[PBEsol on r2SCAN geometries] amorphous Ru72B28 with one Ru atom replaced by Cu, mean over sites (remark: the same calculation in r2SCAN missed its lab check; a learned potential made the glass; some hops differ from the host atom's; sites were chosen for an easy hop of the host's atom): relative activation energy for vacancy hopping vs Ru (barrier difference less binding) = -0.40 eV
[B2GP-PLYP-D3(BJ)//ωB97X-D3(BJ)] gaseous Ni(NH2)2, name: diamidonickel (remark: the singlet is spin-contaminated, so the true gap may differ much): ΔE(triplet → singlet) excluding zero-point energy = 0.43 eV
[r2SCAN + spin-orbit coupling] Ni2SnP [Pnma], r2SCAN structure, axes b < c < a: ballistic conductance per unit area across the (111) plane = 0.565 ×10¹⁵ S/m²
[GGA-PBEsol] Co [No. 194], unsupported (0001) film with a thickness of 1.19 nm, made, 6 atomic layers (remark: a lower magnetic state may have been missed): largest local magnetic moment on any atom = 1.70 Bohr magnetons, minimum local magnetic moment (negative if antiparallel to the largest) = 1.57 Bohr magnetons, Σμ_i over all atoms in the 6-atom cell = 9.74 Bohr magnetons